Computed values

Crystal, Symmetry, Case, Method, Remark, Result
reaction MoCpN(CO)* → MoCp(CO)* + N* on Mo(110), -, -, rev-vdW-DF2, -, Mo-N distance in the transition state (breaking bond) 2.88 Å; magnitude of the transition state's imaginary frequency (rigid slab) 58 cm-1; net Bader charge on the adsorbate in the transition state -1.92 e; zero-point correction to the forward barrier -0.03 eV
CNC(CH2)NC adsorbed on Co/Si-terminated CoSi(100), -, -, rev-vdW-DF2, -, shortest bond from adsorbate C to surface Co 1.76 Å; longest C-N bond length within the adsorbate 1.39 Å; C-C bond length within the adsorbate 1.34 Å; C-H bond length within the adsorbate 1.09 Å
low-density a-InGaZnO4 (ρ = 5.53 g/cm³), -, "Ga atom (bonded to 4 O; 2.34 Å from the defect) at interstitial H (charge +1; as a hydroxyl; nearest metals Ga at 2.3 Å, Ga at 2.3 Å, Zn at 2.5 Å, In at 2.9 Å and In at 3.0 Å)", LAK on r2SCAN geometries, such values missed their lab check; a learned potential made the glass; includes a lasting rearrangement of the glass, quadrupole coupling C_Q of ⁷¹Ga -21.8 MHz
beta-trisilicon tetranitride, -, "substitutional Ge impurity at the Si site next to a substitutional O impurity at the N site, charge 0, spin 1/2, on the N site with 3 Si at a mean 1.73 Å, about Cs symmetry, nucleus: N with 3 Si at 1.74 Å, 3.76 Å from the atom with the most spin", hybrid DFT (HSE06), this charge is never the stable one, net p spin on the atom (in its PAW sphere) 0.007 electrons
OH-covered (0001) face of α-Al2O3 bearing 15.3 bridging OH groups per square nanometre, -, "ordered monolayer of the silanetriol C8H20O3Si (O-H* + R-Si(OH)3 → O-Si(OH)2R* + H2O, R = octyl), 3.41 × 10¹⁴ molecules/cm², 2 per cell", optB88-vdW on rev-vdW-DF2 geometries, this kind of calculation missed its lab check; such changes were mostly too negative; the silanes aren't cross-linked, "change in work function on coating (the step in the vacuum level, with no band bending) 1.55 eV"
gas-phase dissociative electron attachment e⁻ + TiCp(OH) → TiCp + OH⁻, -, -, ωB97M-V//ωB97X-D3(BJ), not checked against measurements; a ground state's spin is unsure, thermochemical threshold energy at 0 K 3.81 eV
"[1-10] Σ3 asymmetric tilt GB of face-centered cubic Ir, boundary plane (552)/(112)", -, -, DFT (r2SCAN), -, shortest Ir-Ir distance 2.61 Å
α-cristobalite SiO2(101) with 4.9 Si-H per nm², -, surface O atom (bonded to 2 Si; level with the surface's top heavy atom; one of 4 alike), PBEsol ΔSCF on r2SCAN+rVV10 geometries, "its lab check passed, but had no case like this", "core-level O 1s binding energy (from the vacuum level, calibrated to one measured line) 537.81 eV; core-level O 1s binding-energy shift (relative to the substrate's own line) 0.11 eV"
Zr4Al3, P6/mmm, stoichiometric crystal, RPBE + transition-state theory with r2SCAN vibrations, the same calculation in r2SCAN missed its lab check on diffusion in compounds; leaves out a mechanism that could be faster; a lower path may exist, Arrhenius activation energy at 300 °C of the net-transport (not tracer) diffusivity of whole formula units (along c) 4.97 eV; log10 of the net-transport (not tracer) diffusivity of whole formula units in cm²/s at 100 °C (along c) -64.8; log10 of the net-transport (not tracer) diffusivity of whole formula units in cm²/s at 300 °C (along c) -41.4; log10 of the net-transport (not tracer) diffusivity of whole formula units in cm²/s at 400 °C (along c) -35.0
amorphous InGaZnO_x (In/Ga/Zn molar ratio 4/1/1), -, "O atom (bonded to 3 In; 3.26 Å from the defect) at an O vacancy holding one H (charge +1; as H on metal; the missing O was bonded to 3 In and 1 Zn; nearest metals In at 2.0 Å, In at 2.2 Å, Zn at 2.3 Å, In at 2.4 Å and Zn at 3.2 Å)", LAK on r2SCAN geometries, such values missed their lab check; a learned potential made the glass, quadrupole coupling C_Q of ¹⁷O 5.75 MHz
"Ga,Ta-codoped polar orthorhombic ZrO2 (Pca2₁) with 6.25% Ga and 6.25% Ta on the cation sites", -, "0 GPa, one Zr28Ga2Ta2O64 quasirandom supercell, spatially uniform +P to −P switching, cross-plane oxygen motion through Pbcm", DFT (r2SCAN), not checked against measurements, "switching barrier 138.1 meV per formula unit; energy of the reversed state relative to the start, with the dopants left in place 2.9 meV per formula unit; spontaneous polarization (half the charge switched along c) 75.4 μC/cm²"
"aqueous conversion of [Zr(C2H4NO2)(OH)3(H2O)] (distorted octahedral, singlet, ligand bound by 1 O on N and 1 carbonyl O, protonated at amide N) to [Zr(C2H4NO2)(OH)3] (trigonal bipyramidal, singlet, ligand bound by 1 O on N and 1 carbonyl O, protonated at amide N)", -, "balanced by liquid water; ligand, in any protonation state: acetohydroxamate", LC-ωPBE-D3(BJ)/SMD//B3LYP-D4 with no outer waters, not checked against measurements, standard Gibbs energy change at 25 °C 11.7 kJ/mol
a free-standing (201) film of 8 cation layers cut from antipolar orthorhombic (Pbca) ZrO2, -, "indexed on a 10.1 × 5.3 × 5.1 Å cell, with 3 H2O taken up on each face per 75 Å² cell", r2SCAN+rVV10, not checked against measurements, "change from the bulk in the spacing between cation layers 1 and 2 (counted from the surface, mean of both faces) -11.2 %; change from the bulk in the spacing between cation layers 2 and 3 (counted from the surface, mean of both faces) 5.2 %; change from the bulk in the spacing between cation layers 3 and 4 (counted from the surface, mean of both faces) -1.2 %; change from the bulk in the spacing between cation layers 4 and 5 (counted from the surface, mean of both faces) 1.0 %"
gas-phase dissociation ZrF2(NMe2)2⁺ → ZrF2(NMe2)⁺ + NMe2, -, -, ωB97M-V//ωB97X-D3(BJ), not checked against measurements, dissociation energy at 0 K 2.75 eV
intact Si–O bond close to the interface between amorphous SiO2 and the amorphous InGaZnO4 beneath it (model 2), -, "0.8 Å into the amorphous SiO2 from interface 2, total charge 0, reaction: Si-O + H2 → Si-H + H-O", DFT (r2SCAN), "one path at one site in one model; more than one step, with one saddle converged; not checked against measurements", forward barrier 1.70 eV; reverse barrier 0.24 eV
SiO adsorbed on Rh(111), -, -, rev-vdW-DF2, -, shortest bond from adsorbate Si to surface Rh 2.36 Å; O-Si bond length within the adsorbate 1.54 Å